GGA-PBEsol run on tetragonal HfHgZr4 (P4/mmm), at the lattice parameters of HfZr4Zn finished: elastic constant C33 = 154.6 GPa, elastic constant C44 = 55.72 GPa, Poisson's ratio (Hill average) = 0.365, longitudinal speed of sound in a polycrystal = 4.146 km/s, transverse speed of sound in a polycrystal = 1.911 km/s, elastic Debye temperature = 233.3 K
r2SCAN+D3(BJ) run on hexagonal zirconium(IV) sulfide (P63mc) finished: elastic constant C33 = 35.50 GPa, elastic constant C44 = 6.79 GPa, Poisson's ratio (Hill average) = 0.248